Computed values

a-InGaZnO4 (low density, 5.24 g/cc), O atom (bonded to 4 In; 3.98 Å from the defect) at an O vacancy holding one H (charge -1; as H on metal; the missing O was bonded to 2 In and 2 Zn; nearest metals In at 1.7 Å, Zn at 1.8 Å, In at 2.1 Å, Zn at 2.3 Å and Ga at 3.4 Å)
functional: LAK on r2SCAN geometries
remark: such values missed their lab check; a learned potential made the glass; it may ionize in a larger cell; metals trap two of the electrons, and in HSE06 such forms are almost never as stable as charge +1
oxygen-17 quadrupolar coupling C_Q: -2.17 MHz

amorphous indium zinc oxide with an atomic In:Zn ratio of 5:1, O atom (bonded to 3 In and 1 Zn at 2.04 to 2.17 Å), quenched structure 1, no defects
functional: HSE06 on r2SCAN geometries
remark: such values missed their lab check; a learned potential made the glass
oxygen-17 quadrupolar coupling C_Q: 1.98 MHz

amorphous In-Ga-Zn oxide (In:Ga:Zn = 5:1:6), O atom (bonded to 2 In and 1 Zn; 3.87 Å from the defect) at an O vacancy holding one H (charge -1; as H on metal; the missing O was bonded to 1 In, 1 Ga and 1 Zn; nearest metals In at 1.7 Å, In at 2.0 Å, In at 2.3 Å, Zn at 2.3 Å and Zn at 3.7 Å)
functional: HSE06 on r2SCAN geometries
remark: such values missed their lab check; a learned potential made the glass; the structure isn't a minimum in HSE06; metals trap two of the electrons, and in HSE06 such forms are almost never as stable as charge +1
oxygen-17 quadrupolar coupling C_Q: 5.60 MHz

amorphous indium gallium oxide with an atomic In:Ga ratio of 3:1, O atom (bonded to 3 In; 3.85 Å from the defect) at an O vacancy (charge +2; the missing O was bonded to 4 In and 1 Ga; nearest metals Ga at 2.2 Å, In at 2.2 Å, In at 2.4 Å, In at 2.5 Å and In at 2.6 Å)
functional: DFT (r2SCAN)
remark: such values missed their lab check; a learned potential made the glass; includes a lasting rearrangement of the glass
oxygen-17 quadrupolar coupling C_Q: -3.19 MHz
quadrupole asymmetry parameter η: 0.71

non-crystalline In–Ga–Zn oxide with [In]:[Ga]:[Zn] = 5:1:3, O atom (bonded to 3 In and 1 Zn at 1.90 to 2.29 Å), quenched structure 2, no defects
functional: r2SCAN with semicore states
remark: such values missed their lab check; a learned potential made the glass; the sign means little, as η is near 1
oxygen-17 quadrupolar coupling C_Q: 2.16 MHz

non-crystalline In–Ga–Zn oxide with [In]:[Ga]:[Zn] = 2:1:2, O atom (bonded to 1 In, 2 Ga and 1 Zn; 3.36 Å from the defect) at interstitial H (charge -1; as a hydroxyl; nearest metals Zn at 2.5 Å, In at 2.7 Å, Ga at 2.7 Å, Ga at 2.9 Å and Ga at 3.0 Å)
functional: LAK on r2SCAN geometries
remark: such values missed their lab check; a learned potential made the glass; it may ionize in a larger cell; metals trap two of the electrons, and in HSE06 such forms are almost never as stable as charge +1; includes a lasting rearrangement of the glass
oxygen-17 quadrupolar coupling C_Q: 4.93 MHz

non-crystalline In–Ga–Zn oxide with [In]:[Ga]:[Zn] = 2:1:1, O atom (bonded to 3 In and 1 Ga; 2.99 Å from the defect) at an O vacancy (charge 0; the missing O was bonded to 4 In; nearest metals In at 1.7 Å, In at 1.9 Å, In at 2.4 Å, In at 2.7 Å and In at 3.6 Å)
functional: LAK on r2SCAN geometries
remark: such values missed their lab check; a learned potential made the glass
oxygen-17 quadrupolar coupling C_Q: 3.87 MHz

amorphous Ga-Zn oxide (Ga:Zn = 5:1), O atom (bonded to 3 Ga at 1.80 to 1.97 Å), defect-free, quenched sample 1
functional: LAK on r2SCAN geometries
remark: such values missed their lab check; a learned potential made the glass
oxygen-17 quadrupolar coupling C_Q: 3.08 MHz

amorphous In-Ga-Zn oxide (In:Ga:Zn = 10:1:1), O atom (bonded to 3 In and 1 Zn; 3.16 Å from the defect) at an O vacancy (charge +2; the missing O was bonded to 3 In; nearest metals In at 2.1 Å, In at 2.3 Å, In at 2.5 Å, In at 2.9 Å and In at 3.4 Å)
functional: DFT (r2SCAN)
remark: such values missed their lab check; a learned potential made the glass
oxygen-17 quadrupolar coupling C_Q: -2.62 MHz
quadrupole asymmetry parameter η: 0.31

non-crystalline In–Ga–Zn oxide with [In]:[Ga]:[Zn] = 1:4:1, O atom (bonded to 3 Ga; 2.68 Å from the defect) at interstitial H (charge -1; as H on metal; nearest metals Ga at 1.6 Å, Ga at 1.7 Å, Ga at 2.9 Å, Ga at 3.1 Å and Ga at 3.2 Å)
functional: HSE06 on r2SCAN geometries
remark: such values missed their lab check; a learned potential made the glass; usually not the lowest form at this charge
oxygen-17 quadrupolar coupling C_Q: 5.08 MHz

amorphous In-Ga-Zn oxide (In:Ga:Zn = 1:1:4), O atom (bonded to 2 Ga and 1 Zn at 1.85 to 1.92 Å), defect-free, quenched sample 1
functional: LAK on r2SCAN geometries
remark: such values missed their lab check; a learned potential made the glass
oxygen-17 quadrupolar coupling C_Q: 5.21 MHz

amorphous indium zinc oxide with an atomic In:Zn ratio of 1:3, O atom (bonded to 1 In and 3 Zn; 3.87 Å from the defect) at an O vacancy holding one H (charge +1; as H on metal; the missing O was bonded to 3 In and 1 Zn; nearest metals Zn at 2.0 Å, In at 2.1 Å, In at 2.2 Å, In at 2.7 Å and Zn at 2.8 Å)
functional: DFT (r2SCAN)
remark: such values missed their lab check; a learned potential made the glass
oxygen-17 quadrupolar coupling C_Q: -2.96 MHz
quadrupole asymmetry parameter η: 0.69